When Zr14NbAg2Hg2Sn (#84) is calculated with r2SCAN+rVV10, the modulus of elasticity in shear is 61 GPa and the elastic modulus is 155 GPa.

When ordered Mg0.5Cd0.5HfN2 (#13) is calculated with r²SCAN, the formation energy is -1.29 eV/atom.

When KNa2Cu2AgP2 (#12) is calculated with r²SCAN, the formation energy is -0.42 eV/atom.

We ran r²SCAN on Y2RuSi (Amm2) and found that its modulus of elasticity in shear is 33 GPa and its elastic modulus is 89 GPa.

When Zn7Ge(SH)12F4 (#5) is calculated with r²SCAN, the modulus of elasticity in shear is 7 GPa and the elastic modulus is 18 GPa.

When Co3Ni2Ga (C2/m) is calculated with r²SCAN, the modulus of elasticity in shear is 77 GPa and the elastic modulus is 205 GPa.

We ran r²SCAN on the H interstitial in Ni4Ga3Ge4 (#148) (remark: in a cell of 22 atoms) and found that its binding energy of a single interstitial H atom is -0.96 eV and its partial atomic volume of a single added H atom is 3.9 Å³.

When Bi2Zr5O13 (#14) is calculated with r²SCAN, the volume per atom is 13.2 Å³/atom.